With HSE06 with spin–orbit coupling, we obtain for hole carriers in As1 Se2 (space group C2/m, No. 12) a Seebeck coefficient at 600 K and a carrier concentration of 1e+18 cm⁻³ of 560 uV/K, a Seebeck coefficient at 600 K and a carrier concentration of 1e+19 cm⁻³ of 362 uV/K, a Seebeck coefficient at 600 K and a carrier concentration of 1e+20 cm⁻³ of 172 uV/K and a Seebeck coefficient at 600 K and a carrier concentration of 1e+21 cm⁻³ of 70 uV/K. With r²SCAN with spin–orbit coupling, we obtain for hole carriers in luzonite-type InGa3P4 a Seebeck coefficient at 600 K and a carrier concentration of 1e+18 cm⁻³ of 631 uV/K, a Seebeck coefficient at 600 K and a carrier concentration of 1e+19 cm⁻³ of 434 uV/K, a Seebeck coefficient at 600 K and a carrier concentration of 1e+20 cm⁻³ of 244 uV/K and a Seebeck coefficient at 600 K and a carrier concentration of 1e+21 cm⁻³ of 88 uV/K. With r²SCAN with spin–orbit coupling, we obtain for electrons in Ba5Nb4O15 (space group P-3m1) a Seebeck coefficient at 600 K and a carrier concentration of 1e+18 cm⁻³ of -721 uV/K, a Seebeck coefficient at 600 K and a carrier concentration of 1e+19 cm⁻³ of -524 uV/K, a Seebeck coefficient at 600 K and a carrier concentration of 1e+20 cm⁻³ of -332 uV/K and a Seebeck coefficient at 600 K and a carrier concentration of 1e+21 cm⁻³ of -166 uV/K. With HSE06 with spin–orbit coupling, we obtain for holes in As2S3 (space group C2/m) a Seebeck coefficient at 600 K and a carrier concentration of 1e+18 cm⁻³ of 691 uV/K, a Seebeck coefficient at 600 K and a carrier concentration of 1e+19 cm⁻³ of 493 uV/K, a Seebeck coefficient at 600 K and a carrier concentration of 1e+20 cm⁻³ of 298 uV/K and a Seebeck coefficient at 600 K and a carrier concentration of 1e+21 cm⁻³ of 116 uV/K. With HSE06 with spin–orbit coupling, we obtain for holes in Tl3VS4 (space group I-43m) a Seebeck coefficient at 600 K and a carrier concentration of 1e+18 cm⁻³ of 812 uV/K, a Seebeck coefficient at 600 K and a carrier concentration of 1e+19 cm⁻³ of 614 uV/K, a Seebeck coefficient at 600 K and a carrier concentration of 1e+20 cm⁻³ of 416 uV/K and a Seebeck coefficient at 600 K and a carrier concentration of 1e+21 cm⁻³ of 220 uV/K. With HSE06 with spin–orbit coupling, we obtain for electrons in the conduction band of digallium pentatelluride (space group I4/m, No. 87) a Seebeck coefficient at 600 K and a carrier concentration of 1e+18 cm⁻³ of -571 uV/K, a Seebeck coefficient at 600 K and a carrier concentration of 1e+19 cm⁻³ of -376 uV/K, a Seebeck coefficient at 600 K and a carrier concentration of 1e+20 cm⁻³ of -201 uV/K and a Seebeck coefficient at 600 K and a carrier concentration of 1e+21 cm⁻³ of -92 uV/K. With r²SCAN with spin–orbit coupling, we obtain for electrons in the conduction band of La2 O4 Sr1 (space group Fd-3m, No. 227) a Seebeck coefficient at 600 K and a carrier concentration of 1e+18 cm⁻³ of -556 uV/K, a Seebeck coefficient at 600 K and a carrier concentration of 1e+19 cm⁻³ of -362 uV/K, a Seebeck coefficient at 600 K and a carrier concentration of 1e+20 cm⁻³ of -200 uV/K and a Seebeck coefficient at 600 K and a carrier concentration of 1e+21 cm⁻³ of -89 uV/K. With r²SCAN with spin–orbit coupling, we obtain for hole carriers in O9 Pb3 Ti2 Zr1 (space group Cm, No. 8) a Seebeck coefficient at 600 K and a carrier concentration of 1e+18 cm⁻³ of 590 uV/K, a Seebeck coefficient at 600 K and a carrier concentration of 1e+19 cm⁻³ of 392 uV/K, a Seebeck coefficient at 600 K and a carrier concentration of 1e+20 cm⁻³ of 202 uV/K and a Seebeck coefficient at 600 K and a carrier concentration of 1e+21 cm⁻³ of 57 uV/K. With HSE06, we obtain for electrons in HoWO4Cl (space group C2/m) a Seebeck coefficient at 600 K and a carrier concentration of 1e+18 cm⁻³ of -614 uV/K, a Seebeck coefficient at 600 K and a carrier concentration of 1e+19 cm⁻³ of -416 uV/K, a Seebeck coefficient at 600 K and a carrier concentration of 1e+20 cm⁻³ of -224 uV/K and a Seebeck coefficient at 600 K and a carrier concentration of 1e+21 cm⁻³ of -71 uV/K. Calculations on hole carriers in Ba2 Hf1 S6 Zr1 (space group Fm-3m, No. 225) with HSE06 with spin–orbit coupling yield a Seebeck coefficient at 600 K and a carrier concentration of 1e+18 cm⁻³ of 712 uV/K, a Seebeck coefficient at 600 K and a carrier concentration of 1e+19 cm⁻³ of 514 uV/K, a Seebeck coefficient at 600 K and a carrier concentration of 1e+20 cm⁻³ of 318 uV/K and a Seebeck coefficient at 600 K and a carrier concentration of 1e+21 cm⁻³ of 135 uV/K. With HSE06 with spin–orbit coupling, we obtain for electrons in the conduction band of Na2 O7 Si2 Zn2 (space group Ama2, No. 40) a Seebeck coefficient at 600 K and a carrier concentration of 1e+18 cm⁻³ of -482 uV/K, a Seebeck coefficient at 600 K and a carrier concentration of 1e+19 cm⁻³ of -286 uV/K and a Seebeck coefficient at 600 K and a carrier concentration of 1e+20 cm⁻³ of -117 uV/K. With r²SCAN with spin–orbit coupling, we obtain for electrons in the conduction band of strontium disulfate (space group P-1, No. 2) a Seebeck coefficient at 600 K and a carrier concentration of 1e+18 cm⁻³ of -526 uV/K, a Seebeck coefficient at 600 K and a carrier concentration of 1e+19 cm⁻³ of -330 uV/K and a Seebeck coefficient at 600 K and a carrier concentration of 1e+20 cm⁻³ of -150 uV/K. With r²SCAN with spin–orbit coupling, we obtain for hole carriers in H6 Mg1 Sr2 (space group P-3m1, No. 164) a Seebeck coefficient at 600 K and a carrier concentration of 1e+18 cm⁻³ of 686 uV/K, a Seebeck coefficient at 600 K and a carrier concentration of 1e+19 cm⁻³ of 488 uV/K, a Seebeck coefficient at 600 K and a carrier concentration of 1e+20 cm⁻³ of 291 uV/K and a Seebeck coefficient at 600 K and a carrier concentration of 1e+21 cm⁻³ of 106 uV/K. With HSE06 with spin–orbit coupling, we obtain for electrons in the conduction band of K1 Sb1 Sn1 (space group P63mc, No. 186) a Seebeck coefficient at 600 K and a carrier concentration of 1e+18 cm⁻³ of -576 uV/K, a Seebeck coefficient at 600 K and a carrier concentration of 1e+19 cm⁻³ of -386 uV/K, a Seebeck coefficient at 600 K and a carrier concentration of 1e+20 cm⁻³ of -198 uV/K and a Seebeck coefficient at 600 K and a carrier concentration of 1e+21 cm⁻³ of -65 uV/K. Calculations on hole carriers in Ag2 Cd1 S2 Se2 Si1 (space group Fmm2, No. 42) with HSE06 with spin–orbit coupling yield a Seebeck coefficient at 600 K and a carrier concentration of 1e+18 cm⁻³ of 645 uV/K, a Seebeck coefficient at 600 K and a carrier concentration of 1e+19 cm⁻³ of 447 uV/K, a Seebeck coefficient at 600 K and a carrier concentration of 1e+20 cm⁻³ of 256 uV/K and a Seebeck coefficient at 600 K and a carrier concentration of 1e+21 cm⁻³ of 97 uV/K. Calculations on hole carriers in chopinite magnesium phosphate with r²SCAN with spin–orbit coupling (remark: The holes are so heavy that they may hop rather than move in bands, which the calculation assumes) yield a Seebeck coefficient at 600 K and a carrier concentration of 1e+18 cm⁻³ of 834 uV/K, a Seebeck coefficient at 600 K and a carrier concentration of 1e+19 cm⁻³ of 636 uV/K, a Seebeck coefficient at 600 K and a carrier concentration of 1e+20 cm⁻³ of 437 uV/K and a Seebeck coefficient at 600 K and a carrier concentration of 1e+21 cm⁻³ of 236 uV/K.